H-terminated Si(110) (one H per top Si atom) with 0.8 HF per nm² adsorbed, reaction HF(g) → HF(surface, split or whole), 1.25 nm^2 surface supercell
functional: HSE06//r²SCAN+rVV10
remark: r2SCAN+rVV10 missed its lab check on metals; a rebuilt layer, which a real surface needn't reach
mean energy change of the reaction on going from zero to this coverage: -0.52 eV